zinc-blende BN, Mn at the B position (Mn(B)), charge +1, spin 1/2, about D2d symmetry, nucleus: B with 4 N at 1.54 to 1.57 Å, 2.61 Å from the atom with the most spin, mean of 4 alike
functional: DD-PBE0 on HSE06 geometries
a_iso(¹¹B): 13.4 MHz
A_dip(¹¹B) (A∥ = A_iso + 2A_dip): 2.06 MHz
nuclear quadrupole coupling constant of ¹¹B: 0.53 MHz
spin-up minus spin-down electron count in the atom's Voronoi cell: 0.011 electrons